* Fe<sub>3</sub>CrTa<sub>4</sub> in I4/mmm: MACE-MPA-0 (machine-learned potential) cell volume per atom 14.4 Å³ per atom